When NaI2 in C2/m is calculated with HSE06 hybrid DFT, the theoretical bandgap energy is 2.81 eV. We ran DFT (PBEsol) on ScGaSe2O6F2 in Pm (on the lattice of LuScSe2O6F2) and found that its theoretical bandgap energy is 2.31 eV. When Ag5 F1 H4 in R-3m, rhombohedral (fixed Na5H4F cell) is calculated with HSE06 hybrid DFT, the theoretical bandgap energy is 1.47 eV. When Cd3 Cu1 in Pmm2, orthorhombic (fixed Ag3Cu cell) is calculated with HSE06 hybrid DFT, the theoretical bandgap energy is 0.00 eV. When Mg8Ir2MnCu in P422 is calculated with r2SCAN meta-GGA (remark: not the ground state), the theoretical bandgap energy is 0.00 eV. When barium aluminum tantalate in Fm-3m, cubic is calculated with HSE06 hybrid DFT, the theoretical bandgap energy is 5.17 eV. We ran GW (G0W0 from HSE06) on F3 K1 Li2 in Immm, orthorhombic (biaxial ε∥ = -0.8%, (010) plane) and found that its theoretical bandgap energy is 11.88 eV. We ran r2SCAN meta-GGA on Bi1 F6 K1 Na1 Rb1 in F-43m, cubic and found that its theoretical bandgap energy is 5.45 eV. We ran r²SCAN+rVV10 on 1T-vanadium ditelluride in P-3m1, trigonal (biaxial ε∥ = -1.5%, (0001) plane) and found that its theoretical bandgap energy is 0.00 eV. We ran HSEsol on Nb1 S1 Se3 W1 in P3m1, trigonal (biaxial ε∥ = -1.6%, (0001) plane) and found that its theoretical bandgap energy is 0.00 eV. When In5 Sb3 Sn1 Te1 in P1, triclinic (-2.4% axial strain in the [010] direction) is calculated with HSE06 hybrid DFT, the theoretical bandgap energy is 0.23 eV. When Li1 Mg3 O4 Rb1 in Cm, monoclinic is calculated with r2SCAN meta-GGA, the theoretical bandgap energy is 4.27 eV.